Simulation summary

- F at the Σ5 (210)[001] symmetric tilt grain boundary of Rh (fcc), interstitial segregant, 1.24 atoms/nm² of boundary: r2SCAN minimum F-Rh distance 2.15 angstrom, Q_Bader of solute F -0.70 e, extra boundary-normal displacement of the grains compared with the clean boundary (positive = expansion) 0.07 angstrom